{"formula": "Al2 As2 Cu3 In3 Se6", "sg": "I-43m", "xc": "r2SCAN+rVV10, with faces that a learned potential relaxed and DFT didn't", "E_f (5 nm NP, from slabs relaxed by MLIP, not DFT) [eV/atom]": -0.448}
{"formula": "KLiCu2Si4O10F2", "sg": "P-1", "xc": "r2SCAN+U, with faces that a learned potential relaxed and DFT didn't", "E_f (5 nm NP, from slabs relaxed by MLIP, not DFT) [eV/atom]": -2.578}
{"formula": "Cs1 Cu1 S3 Sn1", "sg": "C2/c", "xc": "r2SCAN+rVV10, with faces that a learned potential relaxed and DFT didn't", "E_f (5 nm NP, from slabs relaxed by MLIP, not DFT) [eV/atom]": -0.735}
{"formula": "Ba1 Be2 N6 Sr4 Ti1", "sg": "P4/nmm", "xc": "PBEsol, with faces that a learned potential relaxed and DFT didn't", "E_f (5 nm NP, from slabs relaxed by MLIP, not DFT) [eV/atom]": -0.911}
{"formula": "As4 Cs2 In2 K2 Zn1", "sg": "Pccm", "xc": "r2SCAN, with faces that a learned potential relaxed and DFT didn't", "E_f (5 nm NP, from slabs relaxed by MLIP, not DFT) [eV/atom]": -0.505}
{"formula": "orthorhombic Y2TiO5", "sg": "Pnma", "xc": "r2SCAN, with faces that a learned potential relaxed and DFT didn't", "E_f (5 nm NP, from slabs relaxed by MLIP, not DFT) [eV/atom]": -3.606}
{"formula": "Bi1 C12 Ti13", "sg": "P3m1", "xc": "r2SCAN, with faces that a learned potential relaxed and DFT didn't", "E_f (5 nm NP, from slabs relaxed by MLIP, not DFT) [eV/atom]": -0.792}
{"formula": "I5 Rb1 Sr2", "sg": "I4/mcm", "xc": "PBEsol, with faces that a learned potential relaxed and DFT didn't", "E_f (5 nm NP, from slabs relaxed by MLIP, not DFT) [eV/atom]": -1.586}